Q: What does r2SCAN meta-GGA give for AgBC4P4 [P-43m]?
A: The formation energy per atom is 0.9 eV/atom.